DFT results

Within DFT-PBEsol, the band of the symmetric Si-C stretch of CH3 bonded to Si (one mode per cell) at the reacting site after the step O-H* + SiMe3(NEt2) → O-SiMe2(NEt2)* + CH4 on alpha-cristobalite SiO2 (101) surface carrying 4.9 × 10¹⁴ single silanols/cm² (1.6 nm² surface cell) (remark: such values missed their lab check in r2SCAN+rVV10; the product may have lower forms; less sure, as it couples to atoms that were held) is found to have a harmonic vibrational frequency of 591 cm-1.